{"compound": "monoclinic VIBr", "space_group": "P21/m, #11", "method": "r2SCAN+U+rVV10", "magnetic moment per atom [μB per atom]": 0.0}
{"compound": "monoclinic intermetallic Mg3Ag2Au2", "space_group": "C2/m, #12", "method": "r²SCAN", "imaginary dielectric function ε2 (interband only) at 0.5 eV": 52, "imaginary dielectric function ε2 (interband only) at 0.75 eV": 44, "imaginary dielectric function ε2 (interband only) at 1 eV": 30, "imaginary dielectric function ε2 (interband only) at 1.25 eV": 14, "imaginary dielectric function ε2 (interband only) at 1.5 eV": 9.9, "imaginary dielectric function ε2 (interband only) at 2 eV": 11}